Computed values

- CuAu-ordered Ga0.5Al0.5As (space group P-4m2, No. 115), elements: Al and As: r²SCAN lowest Al–As antisite pair formation energy 3.79 eV